Formula & System & Theory & Remark & Thermochemical threshold energy at 0 K [eV] \\
\hline
the gas-phase ion-pair formation e⁻ + Ge(NMe2)3 → Ge(NMe2)2⁺ + NMe2⁻ + e⁻ & - & ωB97M-V//ωB97X-D3(BJ) & not checked against measurements & 7.88 \\
the gas-phase ion-pair formation e⁻ + HfF4(PMe3) → HfF3(PMe3)⁺ + F⁻ + e⁻ & - & B2GP-PLYP-D3(BJ)//ωB97X-D3(BJ) & not checked against measurements & 8.87 \\
the gas-phase dissociative ionization e⁻ + SnH2Et → SnH2⁺ (as loosely held pieces) + C2H5 + 2 e⁻ & - & r2SCAN-D4//ωB97X-D3(BJ) & not checked against measurements & 9.32 \\
F⁻ production by DEA to gas-phase SiF₂(NCO) with SiF(NCO) as the neutral fragment & - & ωB97M-V//ωB97X-D3(BJ) & not checked against measurements & 1.12 \\
O atom loss on electron ionization of gas-phase ClO₃F (giving the loosely bound complex ClO₂F⁺ and 2e⁻) & - & ωB97M-V//ωB97X-D3(BJ) & not checked against measurements & 14.66 \\
gas-phase ion-pair formation e⁻ + Co(NMe2) → Co⁺ + NMe2⁻ + e⁻ & - & B2GP-PLYP-D3(BJ)//ωB97X-D3(BJ) & not checked against measurements; a ground state's spin is unsure & 8.79 \\
formation of the CH₂FCH⁺/H⁻ ion pair (cation rearranged) in electron collisions with free CH₂FCH₂ molecules & parent molecule: 2-fluoroethyl radical & B2GP-PLYP-D3(BJ)//ωB97X-D3(BJ) & not checked against measurements & 11.00 \\
the gas-phase ion-pair formation e⁻ + RuCl(CO)3 → Ru(CO)3⁺ + Cl⁻ + e⁻ & - & r2SCAN-D4//ωB97X-D3(BJ) & not checked against measurements & 7.61 \\
the gas-phase dissociative electron attachment e⁻ + HfCl(OMe)2 → HfCl(OMe) + OCH3⁻ & - & r2SCAN-D4//ωB97X-D3(BJ) & not checked against measurements; the spin-orbit correction may lower a closed shell slightly too much & 3.78 \\
gas-phase dissociative ionization e⁻ + Mn(MeCp) → Mn + MeCp⁺ + 2 e⁻ & - & PBE0-D3(BJ)//ωB97X-D3(BJ) & not checked against measurements; a ground state's spin is unsure & 10.38 \\
gas-phase dissociative electron attachment e⁻ + Mo(NtBu)Br → MoBr + NtBu⁻ & - & r2SCAN-D4//ωB97X-D3(BJ) & not checked against measurements & 4.23 \\
gas-phase dissociative electron attachment e⁻ + Nb(NMe2)3 → Nb(NMe2)2⁻ + NMe2 & - & r2SCAN-D4//ωB97X-D3(BJ) & not checked against measurements & 3.04 \\
electron-attachment-induced fragmentation of vapor-phase MoH₂F into MoHF⁻ and neutral H & - & r2SCAN-D4//ωB97X-D3(BJ) & not checked against measurements & 1.34 \\
gas-phase dissociative ionization e⁻ + BCl2(OPh) → BCl(OPh) + Cl⁺ + 2 e⁻ & - & r2SCAN-D4//ωB97X-D3(BJ) & not checked against measurements & 18.03 \\
gas-phase dissociative ionization e⁻ + SiI(OMe)2 → Si(OMe)2 + I⁺ + 2 e⁻ & - & PBE0-D3(BJ)//ωB97X-D3(BJ) & not checked against measurements & 11.90 \\
gas-phase dissociative ionization e⁻ + SnMe3(O2CH) → SnMe2(O2CH)⁺ + CH3 + 2 e⁻ & - & r2SCAN-D4//ωB97X-D3(BJ) & not checked against measurements & 8.90 \\